Simulation summary

InPS₄ in I4̄, ε = +3% along [100], all other strain components zero by GLLB-SC (remark: doubtful) => hole effective mass (harmonic mean over directions) 1.090 m_e
HfSi₃O₈ in P3m1 by GGA-PBEsol (remark: doubtful) => hole effective mass (harmonic mean over directions) 1.600 m_e
Ti₃HfO₈ in Cm by GGA-PBE => hole effective mass (harmonic mean over directions) 1.387 m_e
SrAl2HfO6 in P4/mmm by GGA-PBE (remark: doubtful) => hole effective mass (harmonic mean over directions) 0.863 m_e